Computed values

| crystal | symmetry | functional | result |
|---|---|---|---|
| tetragonal C24H20N4 | I-42m, no. 121 | r2SCAN+rVV10 | elastic stiffness constant C11 18.2 GPa; elastic stiffness constant C12 8.8 GPa; elastic stiffness constant C13 5.5 GPa; elastic stiffness constant C33 61.2 GPa; elastic stiffness constant C44 2.6 GPa; elastic stiffness constant C66 11.1 GPa |
| monoclinic C10H8O6Pb | C2/c, no. 15 | r2SCAN+rVV10 | elastic stiffness constant C11 44.2 GPa; elastic stiffness constant C12 12.6 GPa; elastic stiffness constant C13 22.3 GPa; elastic stiffness constant C22 35.1 GPa; elastic stiffness constant C23 16.9 GPa; elastic stiffness constant C33 70.7 GPa |